{"formula": "Hf3NbO8", "sg": "Cmmm", "xc": "r2SCAN+SOC", "density of electronic states g(E) within roughly 0.4 eV on either side of the Fermi level [states/eV per atom]": 0.410}
{"formula": "Fe2ZnGa", "sg": "I4/mmm", "xc": "SCAN+rVV10", "density of electronic states g(E) within roughly 0.4 eV on either side of the Fermi level [states/eV per atom]": 0.402, "largest atomic spin magnetic moment [μ_B]": 2.613}